DFT results

Zn0.75Mg0.25Se–Ge heterointerface grown on Ge0.875Sn0.125(110); HSE06+SOC (remark: this method failed a lab check: barrier for electrons); conduction band offset of Ge with respect to Zn0.75Mg0.25Se -0.325 eV
GaP0.6875Sb0.3125/Hg0.125Mg0.875S on Ge(110); HSE06+SOC (remark: this method failed a lab check: barrier for electrons); conduction band offset of Hg0.125Mg0.875S with respect to GaP0.6875Sb0.3125 -0.299 eV